Calculated properties

Q: What does ωB97M-V//PBE0-D3(BJ) give for the gas-phase reaction AlMe2Cl(thf) → AlMe2Cl + THF (thf: tetrahydrofuran) (remark: this method missed its lab check)?
A: The bond dissociation enthalpy at 298 K is 116.2 kJ/mol, the ΔG$_{rxn}$ at 298 K and 1 bar is 63 kJ/mol, the ΔG$_{rxn}$ at 500 K and 1 bar is 27 kJ/mol and the ΔG$_{rxn}$ at 700 K and 1 bar is -8 kJ/mol.

Q: What does r2SCAN give for AlN [P6$_{3}$mc, #186] (wurtzite phase, tensile loading in the [0001] direction under 8 GPa constant confining pressure, remaining stresses relaxed, stress and strain measured from the hydrostatically compressed state)?
A: The lateral strain ε$_{lat}$ normal to the plane containing the load axis and [2$\bar{1}$$\bar{1}$0] at 15% longitudinal tensile strain is -1.7 %, the lateral strain ε$_{lat}$ normal to the plane containing the load axis and [2$\bar{1}$$\bar{1}$0] at 17.5% longitudinal tensile strain is -1.7 %, the lateral strain ε$_{lat}$ normal to the plane containing the load axis and [2$\bar{1}$$\bar{1}$0] at 20% longitudinal tensile strain is -1.6 % and the lateral strain ε$_{lat}$ normal to the plane containing the load axis and [2$\bar{1}$$\bar{1}$0] at 22.5% longitudinal tensile strain is -1.4 %.

Task: estimate the PBE0-D3(BJ)//ωB97X-D3(BJ) result for the gas-phase dissociative ionization e⁻ + SnMe2Br → SnMeBr + CH3⁺ + 2 e⁻ (remark: not checked against measurements).
Answer: 0 K thermochemical threshold energy 11.39 eV

Q: What does ωB97M-V//ωB97X-D3(BJ) give for the gas-phase dissociation Pt(CO)2(SMe2)⁺ → Pt(CO)2 + Me2S⁺ (remark: not checked against measurements)?
A: The ΔE$_{diss}$(0 K) is 2.01 eV.

Task: estimate the scalar-relativistic Hartree-Fock result for a pair of neutral Si and Sn atoms in vacuum (most stable electronic state found within the spin-unrestricted approach) (remark: unlike r2SCAN's).
Answer: excess of α over β electrons at an interatomic distance of 1.8 Å 2

Task: estimate the RPBE//r2SCAN+rVV10 result for the reaction Ca(acac)* + F* + Hacac(g) → Ca(acac)2* + HF(g) at a top Ca atom (originally bonded to 7 F) on CaF$_{2}$(111) surface (surface area of 1.52 nm² per cell) (remark: not checked against measurements; crowded by its periodic images).
Answer: reaction energy ΔE for taking up the ligand 1.33 eV

Q: What does transition-state theory on ωB97M(2)//PBE0-D3(BJ) give for the gas-phase reaction TaF4(OtBu) → TaF4(OH) + Me2C=CH2 (remark: not checked against measurements)?
A: The log10 of the high-pressure-limit rate constant in s⁻¹ at 200 °C is -2.2, the log10 of the high-pressure-limit rate constant in s⁻¹ at 300 °C is 0.7 and the log10 of the high-pressure-limit rate constant in s⁻¹ at 400 °C is 2.7.

Q: What does scalar-relativistic Hartree-Fock give for a pair of neutral V and Zr atoms in vacuum (most stable electronic state found within the spin-unrestricted approach) (remark: unlike r2SCAN's)?
A: The excess of α over β electrons at an interatomic distance of 2 Å is 1.

Task: estimate the HSE06 result for Ag$_\text{i}$ in alpha-quartz SiO$_{2}$ (lowest-energy configuration for each charge state) (remark: not checked against measurements).
Answer: relaxation volume for q = +1, E$_{F}$ at the VBM 20.1 Å³, relaxation volume (charge state +1, electron reservoir at the CBM) 36.9 Å³, strain derivative of the defect formation energy, dE_f/dε, for biaxial tension in the (001) plane, q = +1, E$_{F}$ at the VBM -91 meV/%, strain sensitivity of the defect formation energy under [100] uniaxial tensile stress, signed minimum over orientations (q = +1, Fermi level at VBM) -60 meV/% and max. dE_f/dε over orientations (uniaxial stress ∥ [100], tensile ε > 0, q = +1, E$_{F}$ = E$_{VBM}$) -14 meV/%

Task: estimate the rev-vdW-DF2//r2SCAN+rVV10 result for the removal of one surface atom as AuBr2(g) on initially bare Au(100), after adsorbing 8.9 Br per nm² (1.34 nm² cell) (remark: not checked against measurements; a rebuilt layer, which a real surface needn't reach; an upper bound).
Answer: ΔE$_{rem}$ (minimum over sites found, any ligands supplied by the surface) 1.64 eV

Q: What does r2SCAN give for Ag$_\text{Ir}$ in Ir [Fm$\bar{3}$m, #225] (remark: not checked against measurements)?
A: The solution energy of Ag relative to bulk Ag is 1.56 eV.

Task: estimate the PBE0-D3(BJ) result for the gas-phase reaction MgCp(nPr) → MgCp + nPr.
Answer: Mg-C bond distance to the departing ligand in the reactant complex 2.096 angstrom, total WMBO to the leaving ligand 0.60, relaxed bond force constant k$_{relaxed}$ for the bond that dissociates 152 N/m, net charge on the dissociating ligand in the undissociated reactant from Bader analysis -0.75 e and electronic dissociation energy to unrelaxed fragments 280 kJ/mol